* diamond cubic silicon, C_Si-Zn_Si, spin state with total moment 2 μB for defect charge 0 and 1 μB for defect charge -1: DD-r²SCAN (remark: the spin is unsure; from an extrapolated curve; such barriers missed their lab check, and real ones can be far lower) classical electron-capture energy barrier from the crossing of the configuration-coordinate curves, initial charge 0 0.61 eV, height of the crossing point above the initial-state minimum in the configuration coordinate diagram, hole capture at q = -1 0.13 eV
* monoclinic zirconium dioxide, Hg_Zr, spin state with total moment 1 μB for defect charge -1 and 0 μB for defect charge -2: r2SCAN (remark: one charge is never the lowest (negative U); such barriers missed their lab check, and real ones can be far lower) classical electron-capture energy barrier from the crossing of the configuration-coordinate curves, initial charge -1 1.58 eV, Marcus barrier for electron capture in charge state -1 2.24 eV